| compound | symmetry | system | theory | remark | result |
|---|---|---|---|---|---|
| BaNiO3 | P63mc | - | PBEsol+DMFT | - | maximum PM-phase persistent d-shell moment 0.037 Bohr magnetons; largest instantaneous d-shell magnetic moment 1.183 Bohr magnetons |
| Nb5CoRu5Pt | Imm2 | - | SevenNet-0 (machine-learned potential) | doubtful: it relaxed to a cell whose proportions differ from the given one's by over 8% | ΔHf -0.2 eV/atom |
| ScTi3 | P63/mmc | V_{Ti}^{0}, 24-atom cell | r²SCAN | - | average DOS within approximately ±0.4 eV of the Fermi level 1.238 states/eV per atom |
| Ta3TiVC5 | R3m | Vac_{C}^{0} (site 3 of 5), 40-atom cell | GGA-PBEsol | - | average DOS within approximately ±0.4 eV of the Fermi level 0.361 states/eV per atom |
| Ca2Mg3Ir (10-10) | P63/mmc | 10.2 Å film | vdW-DF-cx | - | electron work function 2.0 eV |
| KCuO2 (100) | Cmcm | 11.2 Å film | GAM | doubtful: it includes the strain energy of another functional's geometry | surface formation energy 0.3 J m⁻² |
| TiZrCN | R3m | V_{Ti}^{0}, 28-atom cell, from the pure elements | MACE-MPA-0 (machine-learned potential) | - | E_f 5.6 eV |
| TiNiCu2 | - | (001) slab, about 10 Å thick ({001} on the underlying tetragonal axes), with Ag for the outermost Cu | vdW-DF-cx | - | electron work function 4.1 eV |